Simulation summary

Calculations on VMnAl$_{2}$ (space group P4/mmm) ((001) plane strained biaxially by +1.5%) with PBEsol yield a V/N of 13.4 A^3/atom.
With PBEsol, we obtain for SrCa$_{3}$Ir$_{2}$Ag$_{2}$N$_{2}$ (space group Pmma) an electronic DOS in a window of about ±0.4 eV centered on the Fermi energy of 0.381 states/eV per atom, a shear modulus (VRH average) of 44.74 GPa, an E$_{VRH}$ of 114.2 GPa, a highest zone-center phonon frequency of the computed cell of 923.5 cm^-1, a total-energy difference E − E(ordered Fmmm) of -5.575 meV per atom and a VRH Poisson's ratio of 0.276.
Calculations on TaNb$_{2}$Mo$_{2}$W$_{6}$ (space group Cm) ((100) plane strained biaxially by -3%) with HSE06 yield a V/N of 15.7 A^3/atom.
With PET-OMat-S (machine-learned potential), we obtain for Cs$_{4}$Mg$_{2}$Cd$_{2}$Sb$_{3}$As (space group Fmm2) (0.5 GPa) a V/N of 35.5 A^3/atom.
With vdW-DF, we obtain for orthorhombic lanthanum cuprate ([010] axis strained uniaxially by -1.5%) a calculated band-gap energy of 0.00 eV.
Calculations on BaSrMnZn2As2O2 (space group #107) (+1% (001) biaxial strain) with MACE-MPA-0 (machine-learned potential) yield a V/N of 19.1 A^3/atom.
Calculations on In4GaB2N7 (space group Imm2) with r²SCAN yield a mass density of 6.531 g/cc, a mean nearest-neighbour distance of 1.859 Å, an a-axis lattice constant of 3.199 Å, a b lattice parameter of 22.95 Å, a length of lattice vector c of 4.492 Å and an average distance from the N site to its first coordination shell of 1.936 Å.
With optB86b-vdW+SOC, we obtain for Co3Ni (space group Pm-3m) (at 8 GPa) a magnetization M of 1.34 μB per atom.
With PBEsol, we obtain for a freestanding sheet of tin disulfide (SnS$_{2}$) an average electron effective mass of 0.37 m0.
With PBEsol, we obtain for NiAg$_{5}$In$_{4}$ (space group C2/m) ((001) plane strained biaxially by +2.4%) a V/N of 20.4 A^3/atom.
Calculations on lead scandium tantalate (Pb$_{2}$ScTaO$_{6}$) (space group Pmm2) with GW (G0W0 from r²SCAN) yield a calculated E$_{g}$ (direct) of 3.605 eV.
With rev-vdW-DF2, we obtain for VCu$_{3}$ (space group Fm$\bar{3}$m) a heat of formation of 0.16 eV per atom.
With PBEsol, we obtain for MoIrNi (space group P2$_{1}$/m) ((001) plane strained biaxially by -1%) a V/N of 13.1 A^3/atom.
Calculations on Mn$_{3}$Bi (space group Cmcm) with PBEsol yield a V/N of 15.1 A^3/atom.
Calculations on Rh$_{4}$AgCu (space group Amm2) (same cell size and shape as Co$_{4}$AgCu) with vdW-DF-C09 yield an electronic DOS in a window of about ±0.2 eV centered on the Fermi energy of 1.437 states/eV per atom.
With rVV10, we obtain for C2I4O2Pt2 (space group C2/c) (at 4 GPa) an orientationally averaged effective hole mass (harmonic average) of 1.456 m0.